{"compound": "zinc-blende aluminium phosphide", "space_group": "F-43m", "system": "Si interstitial, defect charge +2, concentration 1e20 cm⁻³, carrier-phonon scattering not included", "method": "HSE06 (partly with r2SCAN force constants) + T-matrix and Boltzmann transport", "remark": "the same calculation in r2SCAN missed its lab check on dopants that give free carriers; the defect's scattering is probably a little low; rough, as an atom is too loosely held to be harmonic", "lattice thermal conductivity at 300 K with a boundary scattering length of 20 nm [W/m-K]": 10.1, "lattice thermal conductivity at 300 K with a boundary scattering length of 100 nm [W/m-K]": 19.1, "lattice thermal conductivity at 300 K with a boundary scattering length of 1000 nm [W/m-K]": 28.7}
{"compound": "amorphous indium gallium zinc oxide with an atomic ratio of In:Ga:Zn = 1:3:2", "system": "O atom (bonded to 2 Ga and 1 Zn; 2.61 Å from the defect) at an O vacancy holding two H (charge +2; as one H on metal and a hydroxyl; the missing O was bonded to 1 In, 1 Ga and 2 Zn; nearest metals Ga at 1.7 Å, Zn at 2.1 Å, Zn at 2.3 Å, In at 2.8 Å and Ga at 3.5 Å)", "method": "LAK on r2SCAN geometries", "remark": "such values missed their lab check; a learned potential made the glass", "¹⁷O quadrupole coupling C_Q (eQV_zz/h) [MHz]": 5.22}
{"compound": "HfO2", "space_group": "Pca21", "system": "interstitial H next to interstitial O, charge 0, spin 1/2, about C1 symmetry, nucleus: Hf with 8 O at 2.07 to 2.25 Å, 2.22 Å from the atom with the most spin", "method": "PBEsol on HSE06 geometries", "remark": "this charge is never the stable one; the electron may be partly the host's own; the isotropic part lacks core polarization", "¹⁷⁷Hf isotropic hyperfine parameter a_iso [MHz]": -16.4, "axial part (A∥ − A_iso)/2 of the ¹⁷⁷Hf hyperfine tensor [MHz]": -0.85}
{"compound": "gaseous S(OtBu)2", "method": "PBE0-D3(BJ)", "interatomic distance between the central sulfur atom and the oxygen atom of the ligand [Å]": 1.627, "intrinsic atomic orbital (IAO) charge of the central S atom [e]": 0.61, "net Bader charge on the S center [e]": 1.14}